Simulation summary

Calculations on a Hf atom (bonded to 4 N, and to 2 O of the surface) of intact adsorbed Hf(NMe2)4 on bare amorphous InGaZnO4 (coverage 0.86 per nm²) with r²SCAN+rVV10 (remark: one small patch, and a learned potential made the glass; partly dissociated, with a bond stretched by over 18%) yield a shortest Hf-N bond distance of 2.05 Å, a longest Hf-N bond distance of 2.41 Å, a distance from Hf to the nearest surface O atom of 2.03 Å, a maximum Hf–O bond distance to the substrate of 2.27 Å and a vertical offset Δz from the highest non-H atom of the pre-adsorption surface of 0.5 Å.